Computed values

When Zr_Er in double perovskite Cs2NaErCl6 is calculated with r2SCAN+rVV10 with HSE06 band edges, the emission linewidth at 300 K for hole capture by the 0 charge state is 0.51 eV.

We ran r2SCAN with HSE06 band edges on N_O in MgCoBO4 (No. 62) (Wyckoff position 4c at (0.42, 0.25, 0.25)) and found that its emission linewidth at 300 K for hole capture by the -1 charge state is 0.55 eV.

We ran r2SCAN with HSE06 band edges on O_F in tetragonal lanthanum oxyfluoride (remark: further charges may be stable) and found that its 300 K emission peak width (FWHM) for capture of a CBM electron by the 0 charge state is 0.66 eV.

When Fe_Mg in olivine-type Mg2GeS4 (4a (0, 0, 0)) is calculated with r2SCAN with HSE06 band edges, the 300 K emission peak width (FWHM) for capture of a CBM electron by the +1 charge state is 0.32 eV.